Simulation summary

Task: estimate the ωB97X-D3(BJ) result for the reactant complex of the gas-phase protolysis ScCp2Cl + HCOOH → Sc(HCOO)CpCl + CpH (total electron spin 0).
Answer: r_H–C (bond formed during the reaction) 3.67 Å and Mayer bond index of the H-C bond that the reaction creates 0.00

Task: estimate the ωB97X-D3(BJ) result for the transition state of the gas-phase protolysis Sn(CH3)3(NH2) + NH3 → Sn(CH3)2(NH2)2 + CH4 (singlet path).
Answer: length of the developing hydrogen–carbon bond 1.57 Å and Mayer's bond order for the nascent hydrogen-carbon bond 0.44

Q: What does ωB97X-D3(BJ) give for the TS of the protolysis Ga(CH3)3(g) + CH3SH(g) → Ga(CH3S)(CH3)2(g) + CH4(g) (on the singlet surface)?
A: The length of the developing hydrogen–carbon bond is 1.52 Å and the Mayer's bond order for the nascent hydrogen-carbon bond is 0.31.

Q: What does ωB97X-D3(BJ) give for the TS of the protolysis AlH(CH3)2(g) + PH3(g) → AlH(CH3)(PH2)(g) + CH4(g) (on the singlet surface)?
A: The length of the developing hydrogen–carbon bond is 1.53 Å and the Mayer's bond order for the nascent hydrogen-carbon bond is 0.29.